Computed values

formula, case, method, remark, quadrupole coupling C_Q of ²H [MHz], field-gradient asymmetry η
amorphous indium-zinc oxide (5:1 In:Zn), "H atom (neighbours In at 1.86 Å (which has 4 O), In at 2.06 Å (5 O), In at 2.33 Å (5 O); nearest O at 2.53 and 2.63 Å) at an O vacancy holding one H (charge +1; as H on metal; the missing O was bonded to 3 In; nearest metals In at 2.0 Å, In at 2.0 Å, In at 2.2 Å, Zn at 3.3 Å and In at 3.6 Å)", LAK on r²SCAN geometries, "such values missed their lab check, which had only other elements; a learned potential made the glass", 0.057, 0.28
a-InGaZnO (In:Ga:Zn = 1:3:6), "H atom (neighbours Zn at 1.64 Å (which has 3 O), Zn at 1.69 Å (3 O); nearest O at 2.87 and 2.89 Å) at an O vacancy holding one H (charge +1; as H on metal; the missing O was bonded to 4 Zn; nearest metals Zn at 1.8 Å, Zn at 2.1 Å, Zn at 2.7 Å, Zn at 2.8 Å and Ga at 3.5 Å)", r2SCAN, "such values missed their lab check, which had only other elements; a learned potential made the glass", 0.065, 0.44
a-InGaZnO (In:Ga:Zn = 4:1:1), "H atom (neighbours In at 1.93 Å (which has 5 O), In at 2.08 Å (5 O); nearest O at 2.81 and 2.84 Å) at an O vacancy holding one H (charge +1; as H on metal; the missing O was bonded to 4 In; nearest metals In at 2.1 Å, In at 2.2 Å, In at 2.3 Å, In at 2.8 Å and In at 3.8 Å)", LAK on r²SCAN geometries, "such values missed their lab check, which had only other elements; a learned potential made the glass", 0.051, 0.12
amorphous indium-zinc oxide (1:5 In:Zn), "H atom (neighbours Zn at 1.71 Å (which has 3 O), Zn at 1.74 Å (3 O), Zn at 1.75 Å (3 O); nearest O at 2.47 and 2.60 Å) at interstitial H (charge -1; as H on metal; nearest metals Zn at 1.7 Å, Zn at 1.7 Å, Zn at 1.7 Å, Zn at 3.3 Å and Zn at 3.4 Å)", r2SCAN, "such values missed their lab check, which had only other elements; a learned potential made the glass; usually not the lowest form at this charge", -0.054, 0.82